Calculated properties

MgTa2O6 (P42/mnm), -1.6% uniaxial strain along [110]
functional: MACE-MPA-0+D3(BJ) (machine-learned potential)
strain energy: 3.338 meV/atom
uniaxial stress (tension positive): -5.853 GPa